DFT results

Within DFT-r2SCAN, an In atom (bonded to 5 O; 2.51 Å from the defect) at an O vacancy (charge +2; the missing O was bonded to 1 In and 2 Ga; nearest metals Ga at 2.4 Å, In at 2.5 Å, Ga at 2.5 Å, Zn at 2.9 Å and Zn at 3.3 Å) in non-crystalline In–Ga–Zn oxide with [In]:[Ga]:[Zn] = 1:3:2 (remark: not checked against measurements; a learned potential made the glass; without the cell's charged background, about 0.2 eV higher per unit of positive charge; with the core hole its sign may differ) is found to have an In 1s BE shift (initial state only) vs. mean In BE of the defect-free film of 0.50 eV and an initial-state contribution to the In 1s binding energy shift, referenced to the same atom with no defect present of -0.01 eV.